Computed values

According to HISS, a sheet of HfV2SnS8 (space group Pm) (2 layers) (remark: doubtful) has a computed bandgap of 0.52 eV.

At the HSE level, a neutral Pt-on-Zn antisite (next to 8 La) in La6PtZn5 (space group C2/m) (36-atom cell, from the pure elements) (remark: doubtful: it includes the strain energy of another functional's geometry) shows a formation enthalpy of -1.93 eV.

At the r²SCAN+D4 level, a neutral N vacancy in Ga2AlBN4 (space group P-42m) (32-atom cell) shows a computed largest eigenvalue gap in the neighborhood of the Fermi level of 2.514 eV and a computed HOMO-LUMO gap of 0.700 eV.

At the GGA-PBEsol level, neutral Se_Sn in LaSnSe (space group #139) (30-atom supercell, elemental reference states) (remark: doubtful) shows a formation enthalpy of -1.25 eV.